[transition-state theory on r2SCAN+rVV10] clean (110) facet of W, H2 adsorbed on a full inhibitor layer of ethanethiol (bound by EtSH → C2H5S* + ½ H2; 6.1 per nm²), supercell area of 1.48 nm² (remark: this method missed its lab check on layers' densities and losses): log10 of the pre-exponential factor for molecular desorption in s⁻¹ at 250 °C = 10.9, log10[k_des,mol (s⁻¹)] at 150 °C = 11.6, log10[k_des,mol (s⁻¹)] at 250 °C = 11.5, log10[k_des,mol (s⁻¹)] at 350 °C = 11.4, log10[k_des,mol (s⁻¹)] at 450 °C = 11.3
[transition-state theory on r2SCAN+rVV10] amorphous WO₃ with 4.1 OH/nm² (model of the native oxide on W), bis(ethylcyclopentadienyl)ruthenium adsorbed on a full inhibitor layer of 3-hexyne (bound by hexyne + H* → C6H11*; 2.7 per nm²), supercell area of 1.46 nm² (remark: not checked against measurements; one patch of a glass that a learned potential made; with estimated vibrations): log10 of the pre-exponential factor for molecular desorption in s⁻¹ at 250 °C = 18.2